Computed values

Within PBEsol, interstitial F in a TiN(001)/m-ZrO2(010)/TiN(001) stack with an excess of 5.5 O per nm² (2.4 Å into the electrode, measured from interface 1, 9.2×10¹³/cm²) (remark: one site in one model; the defect moves or rebonds away from this site; not checked against measurements) is found to have a formation energy at the electrode's Fermi level (against F2 molecules) of -0.59 eV.
La-substituted Hf site in an a-HfO2 layer stack contacted by TiN(001) electrodes (site coordinated to 1 N and 5 O, 2.5 Å from the electrode's surface plane at interface 1, 8.6×10¹³ cm⁻²) was studied in r²SCAN (remark: one site in one model; includes a wider rearrangement of the stack; not checked against measurements), where its formation energy at the electrode's Fermi level (against double hcp La and hcp Hf) equals -0.41 eV.
Hf-substituted Al site in an a-Al2O3 stack with Mo(110) electrodes on both sides and 6.2 more O per square nanometre (2.3 Å from the electrode's outer plane at interface 1, at a site bonded to 5 O, 8.9×10¹³ per cm²) was studied in HSE06 (remark: one site in one model; a hybrid's energy for a metal is a doubtful reference; not checked against measurements), where its formation energy at the electrode's Fermi level (against hcp Hf and fcc Al) equals -0.72 eV.